Simulation summary

formula, symmetry, system, theory, remark, result
rhombohedral GaInO₄Zn, "R3m, #160", "Cr_Ga, ordered configuration, +1 charge state, 2 unpaired spins, carrier scattering excluded, defect density 1e20 cm⁻³", r2SCAN + T-matrix and Boltzmann transport, "this method missed its lab check on dopants that give free carriers; the defect's scattering is probably a little low; leaves out scattering by the defect's spin or reorientation; the real, disordered material conducts heat much less well", "average phonon-defect relaxation rate 1/τ at 0.5 THz, force-constant change only 0.0047 ns⁻¹; average phonon-defect relaxation rate 1/τ at 1 THz, force-constant change only 0.061 ns⁻¹; average phonon-defect relaxation rate 1/τ at 1.5 THz, force-constant change only 0.29 ns⁻¹; average phonon-defect relaxation rate 1/τ at 2 THz, force-constant change only 1.1 ns⁻¹; average phonon-defect relaxation rate 1/τ at 3 THz, force-constant change only 19 ns⁻¹; average phonon-defect relaxation rate 1/τ at 4 THz, force-constant change only 17 ns⁻¹"
CH₄ adsorbed on freestanding monolayer h-BN, -, "intact molecule, surface coverage 0.74 nm^-2", r2SCAN+rVV10, -, minimum nonbonded C(ads)···N(surf) distance 3.35 Å; largest C-H bond length change upon adsorption 0.002 Å
wurtzite CoO(0001) with 5.7 bridging OH per nm² (a model of cobalt's native oxide), -, "reaction O-H* + Ru(EtCp)2 → O-Ru(EtCp)* + EtCpH (Ru(EtCp)2 = bis(ethylcyclopentadienyl)ruthenium) at a full inhibitor layer of aniline (bound by aniline + OH* → C6H6N* + H2O; 3.6 per nm²), less one molecule per cell,, 1.40 nm² cell, gas at 10 Pa", transition-state theory on optB88-vdW//r2SCAN+rVV10, not checked against measurements; the reference layer relaxed to a lower form; this method nearly closes the oxide's gap; with estimated vibrations, "log10 of net reaction events per site per second at 150 °C, disregarding competing reactions -23.4; log10 of net reaction events per site per second at 250 °C, disregarding competing reactions -18.3; log10 of net reaction events per site per second at 350 °C, disregarding competing reactions -15.5"
methylated amorphous SiO₂ with 2.8 × 10¹⁴ Si-CH₃/cm² and 1.4 × 10¹⁴ OH/cm² (SiOCH model), -, "3-hexyne adsorbed, at a gas pressure of 10 Pa, in a 1.45 nm² simulation cell", transition-state theory on rev-vdW-DF2//r2SCAN+rVV10, not checked against measurements; one patch of a glass that a learned potential made; the slab may have a lower form, "log10 of the fractional coverage of physisorbed or chemisorbed intact molecules in equilibrium with the gas at 250 °C, not counting reactions -6.3"